cubic TaAs (F-43m, No. 216); PW91 (remark: doubtful: it includes the strain energy of another functional's geometry); E − E(I41md): 1031 meV per atom